DFT results

At the r²SCAN level, tetragonal La2Ir4GeSb3 (P-4m2) shows a mean imaginary part of the interband dielectric function from 800 to 2500 nm of 23.
According to r²SCAN, tetragonal Y5Ir2Sn (I4/mcm) has a net spin moment with SOC of 0.47 μB per formula unit.
At the r²SCAN+rVV10 level, tetragonal CH3EuO7S (P41) shows a C16 of 3.5 GPa.
At the r²SCAN level, tetragonal Ca4MgPd3 (I4/mcm) shows a C11 of 78.4 GPa, a C12 of 45.5 GPa, a C13 of 31.4 GPa, a C33 of 75.6 GPa, a C44 of -0.4 GPa and a C66 of 27.8 GPa.
According to r²SCAN, LaIrSn3 (I4mm) has an interband contribution to ε_2 at 0.5 eV of 27, an interband contribution to ε_2 at 0.75 eV of 36, an interband contribution to ε_2 at 1 eV of 22, an interband contribution to ε_2 at 1.25 eV of 30, an interband contribution to ε_2 at 1.5 eV of 37 and an interband contribution to ε_2 at 2 eV of 21.
At the r²SCAN+rVV10 shifted to the HSE06 gap level, triclinic C12H38B4N2O6 (P-1) shows an energy at which direct absorption first reaches 1 per micrometre of 7.40 eV, a theoretical onset–gap separation (E_onset − E_gap) of 0.20 eV, an energy at which direct absorption first reaches 10 per micrometre of 7.75 eV, a coefficient of direct absorption for 589 nm light of 0.00 per μm and an ideal PCE at 0.5 μm absorber thickness (direct transitions only) of 0.0 %.
According to r²SCAN, Si (I-43m) has an average QTAIM charge of Si of 0.00 e.
At the r²SCAN+U shifted to the HSE06 gap level, monoclinic AcCrRuO6 (C2) shows a theoretical onset–gap separation (E_onset − E_gap) of 0.21 eV, an energy at which direct absorption first reaches 10 per micrometre of 2.34 eV, a coefficient of direct absorption for 589 nm light of 0.00 per μm and an ideal PCE at 0.5 μm absorber thickness (direct transitions only) of 14.5 %.
According to r²SCAN, rhombohedral KNaSn2F6 (R3) has an n-type DOS effective mass of 1.7 m_e, an electron effective density of states (Nc) at 300 K of 5.4e+19 cm^-3, an energy difference between the first and second conduction bands of 0.38 eV, a valence-band hole effective mass of 5.8 m_e, a hole density-of-states effective mass of 11 m_e and an effective density of states for holes at T = 300 K of 8.7e+20 cm^-3.
At the r²SCAN shifted to the HSE06 gap level, hexagonal K3Nb3Si2O13 (P-62c) shows a RI at 589 nm (polarization ⊥ c) of 1.99 and a n_c(589 nm) of 2.14.
According to r²SCAN+rVV10, antimony-121 Mössbauer spectra of orthorhombic Ba2BiSbS5 (Cmc21) has a δ(Sb) relative to InSb of -7.22 mm/s, a Mössbauer quadrupole coupling of antimony of 2.99 mm/s, a V_zz at the Sb nucleus of -6.83 ×10²¹ V/m² and an asymmetry parameter η of the Sb EFG tensor of 0.89.
According to r²SCAN, monoclinic LaZn3Ga3 (P21/m) has a Drude plasma frequency of 3.85 eV, a square root of the mean-square Fermi velocity of 6.26 ×10⁵ m/s, a product of electrical resistivity ρ and carrier mean free path λ of 22.2 ×10⁻¹⁶ Ω m², a plasma frequency along the direction where it is lowest of 3.11 eV, an ω_p,max of 4.31 eV and a resistivity × MFP along the best axis of 18.6 ×10⁻¹⁶ Ω m².